Computed values

With r²SCAN, we obtain for RuPt in P4/mmm, tetragonal (sheared by +1.12% between the [001] and [100] axes) a nearest-neighbor distance averaged over all atoms of 2.714 Å, a minimum first-shell coordination distance d_min of Pt of 2.714 Å and a longest Pt–X distance (X = first-shell neighbor) of 2.750 Å.

Calculations on PtTl2F6 in P-3m1, trigonal with r²SCAN yield a 50th-percentile optical transition energy of 7.174 eV.

With r²SCAN, we obtain for Pt3Fe4 in R3, rhombohedral a bulk modulus of 202 GPa.

With rVV10, we obtain for NbSnPtTe6 in R3 (-1% biaxial strain in the (0001) plane) a mean atomic volume of 30.3 Å3/atom.

Calculations on Cd3SbBr3 in Pm-3m (-1.2% biaxial strain in the (111) plane) with r²SCAN yield a density of states within about 0.2 eV of the Fermi energy of 0.119 states/eV per atom, an E_strained − E_unstrained of 1.922 meV per atom and an average in-plane stress (tensile positive) of -0.794 GPa.

With GGA-PBEsol, we obtain for La2STeH2 in P-3m1, trigonal a formation energy from the elements of -1.48 eV atom⁻¹.

With HSE06, we obtain for MoZn4Cd2 in I4/mmm, tetragonal a Voigt–Reuss–Hill shear modulus of 48.74 GPa, a Young's modulus (Voigt–Reuss–Hill average) of 123.9 GPa, a c11 of 171.6 GPa, a c12 of 34.47 GPa, a c13 of 67.87 GPa and a c33 of 129.7 GPa.

Calculations on Ba3SrNb2O9 in P-3m1, trigonal with HSE06 yield a calculated bandgap energy of 4.45 eV.

Calculations on Ti3Ru4Sb in R-3m, rhombohedral with r²SCAN yield a theoretical density of 9.348 g/cm^3, a nearest-neighbor distance averaged over all atoms of 2.649 Å, a cell parameter a of 4.366 Å, a unit-cell parameter c of 21.61 Å and an average distance from the Ti site to its 8 nearest neighbors of 2.678 Å.

Calculations on Ca6Zn2N in Fm-3m, cubic with BEEF-vdW (remark: doubtful) yield a density of states within about 0.2 eV of the Fermi energy of 0.842 states/eV per atom.

Calculations on Sn2Zn5S7 in R3m, rhombohedral with HSE06 yield a calculated bandgap energy of 0.27 eV.

With HSE06+D3(BJ), we obtain for HfZrVTe6 in R3, rhombohedral a calculated bandgap energy of 0.00 eV.